formula; method; remark; work of separation (WoS) [J m⁻²]
Cu(110) [Fm-3m] on a Lu2WO6(100) [P2/c] substrate, lattice match 3; r²SCAN+rVV10; this method failed a lab check: work of separation; 1.23
PrPt2(111) [Fd-3m] on a SnNb2O6(100) [C2/c] substrate; r²SCAN+rVV10; this method failed a lab check: work of separation; 2.84